DFT results

Within r²SCAN, Sc4Cu2ZnAl (R-3m) is found to have a formation energy per atom of -0.34 eV/atom.
Within r²SCAN+rVV10, C₁₁H₈Fe₂O₇S₂ (P-1, no. 2) is found to have a formation energy per atom of -0.42 eV/atom.
HfMnB₄ (P6/mmm, no. 191) was studied in r²SCAN, where its formation energy per atom equals -0.68 eV/atom.
Pd3GeAs (Pmc21) was studied in r²SCAN, where its formation energy per atom equals -0.35 eV/atom.
La3Mg7In2 (R-3m) was studied in r²SCAN, where its formation energy per atom equals -0.23 eV/atom.
ZnO (P6₃mc, no. 186) was studied in r²SCAN, where its formation energy per atom equals -1.63 eV/atom. As measured, ZnO (zincite, P63mc) has a formation enthalpy of -348.28 kJ/mol (298 K).
Within r²SCAN, Cu3Mo2O9 (Pnma) is found to have a formation energy per atom of -1.51 eV/atom.
Sc₄NiPd₂Zn (R-3m, no. 166) was studied in r²SCAN, where its formation energy per atom equals -0.66 eV/atom.
Within r²SCAN, Sr₆La₄Zn₃Ru₂O₂₀ (P1, no. 1) is found to have a formation energy per atom of -2.67 eV/atom.
LiAl(SO₄)₂ (C2/m, no. 12) was studied in r²SCAN, where its formation energy per atom equals -2.00 eV/atom.
Na₂MgSnBr₆ (R3, no. 146) was studied in r²SCAN+rVV10, where its formation energy per atom equals -1.44 eV/atom.
Within r²SCAN+rVV10, BaLaAgS₃ (Pnma, no. 62) is found to have a formation energy per atom of -1.94 eV/atom.
V₂Mo₃Al (C2/m, no. 12) was studied in r²SCAN, where its formation energy per atom equals -0.14 eV/atom.
CaPaF₆ (Fm-3m, no. 225) was studied in r²SCAN, where its formation energy per atom equals -4.13 eV/atom.
Within r²SCAN+rVV10, K₂RuCl₆ (C2/m, no. 12) is found to have a formation energy per atom of -1.54 eV/atom.
Within r²SCAN, Ba₂PtZn₃Ga₄ (P-4m2, no. 115) is found to have a formation energy per atom of -0.48 eV/atom.
Within r²SCAN, LaRuIrGa₂ (I-4m2, no. 119) is found to have a formation energy per atom of -0.68 eV/atom.
Ti4Co5Ni (P4/mmm) was studied in r²SCAN, where its formation energy per atom equals -0.30 eV/atom.
Within r²SCAN, CeFeH₅ (Immm, no. 71) is found to have a formation energy per atom of -0.35 eV/atom.
Mg₅Rh₂Au (Pbam, no. 55) was studied in r²SCAN, where its formation energy per atom equals -0.42 eV/atom.
Within r²SCAN, La₂Pd₄Si₃P (P4mm, no. 99) is found to have a formation energy per atom of -1.01 eV/atom.
Sr3Cr2TiO9 (C2) was studied in r²SCAN+U, where its formation energy per atom equals -2.91 eV/atom.
C11H10AgF3N6O3S (P-1) was studied in r²SCAN+rVV10, where its formation energy per atom equals -0.30 eV/atom.
Ba2CuSb2 (C2/m) was studied in r²SCAN+rVV10, where its formation energy per atom equals -0.96 eV/atom.
FeCo₂Ni₉ (P4/mmm, no. 123) was studied in r²SCAN, where its formation energy per atom equals -0.03 eV/atom.
Within r²SCAN+U, PbWF₅ (C2/c, no. 15) is found to have a formation energy per atom of -2.50 eV/atom.
HfNb₂C₃ (Immm, no. 71) was studied in r²SCAN, where its formation energy per atom equals -0.80 eV/atom.
Within r²SCAN, LaNiPd₂Ga₄ (R-3m, no. 166) is found to have a formation energy per atom of -0.62 eV/atom.
Within r²SCAN+U, FeIrO4 (I41md) is found to have a formation energy per atom of -1.24 eV/atom.
Within r²SCAN+rVV10, Rb3Os2Br9 (P63/mmc) is found to have a formation energy per atom of -0.99 eV/atom.
Sr2CaPuO6 (P21/c) was studied in r²SCAN, where its formation energy per atom equals -3.12 eV/atom.
KBaHg₄ (Imm2, no. 44) was studied in r²SCAN, where its formation energy per atom equals -0.43 eV/atom.